Computed values

amorphous SiO2 with 4.1 OH per nm², C atom (bonded to 3 H and N; one of 6 alike) of intact adsorbed Al(NMe2)3, coverage 0.69 per nm² by r²SCAN+rVV10 (remark: one small patch, and a learned potential made the glass; the surface is metastable, as it has a lower form; at best metastable, as a reacted form is lower) -> r(C-H) 1.09 Å, r(C-N) 1.48 Å, height relative to the topmost heavy atom of the surface before adsorption 1.2 Å
a-InGaZnO4, O atom (bonded to 3 In; 3.81 Å from the defect) at an O vacancy (charge 0; the missing O was bonded to 2 In and 1 Ga; nearest metals Ga at 1.7 Å, In at 1.9 Å, In at 2.7 Å, In at 3.5 Å and In at 3.6 Å) by HSE06 on r²SCAN geometries (remark: such values missed their lab check; a learned potential made the glass) -> ¹⁷O quadrupolar coupling constant C_Q 4.84 MHz
the reaction Ru(acac)3* + O* → Ru(CH3C(O)CHC(CH2)O)(acac)2* + OH* on Ru(0001), acac: acetylacetonate by harmonic transition-state theory on RPBE//rev-vdW-DF2 (remark: close to its periodic image, so may depend on the cell's size; the barrier may be too low, as DFT didn't follow the whole path) -> log10(k_rev/s⁻¹) at 300 °C, per site at unit coverages 5.8
amorphous HfO2 film surface with an areal OH density of 6.7/nm², reaction MoCl5 → MoCl4* + Cl* at a full inhibitor layer of (dimethylamino)trimethylsilane (bound by SiMe3(NMe2) + H* → SiC3H9* + C2H7N; 2.5 per nm²), less one molecule per cell,, 1.19 nm² slab cell, gas phase at 10 Pa by transition-state theory on rev-vdW-DF2//r²SCAN+rVV10 (remark: not checked against measurements; one patch of a glass that a learned potential made; with estimated vibrations) -> base-10 logarithm of the unimolecular rate constant from the adsorbed state in s⁻¹ at 400 °C 0.5